| Compound | Space group | Theory | E (HSE06) [GPa] | Modulus of elasticity in shear [GPa] | Heyd–Scuseria–Ernzerhof (HSE06) bulk modulus B [GPa] |
|---|---|---|---|---|---|
| Mn2O5Y | Pbam, no. 55 | hybrid DFT (HSE06) | 239 | 93.3 | 180 |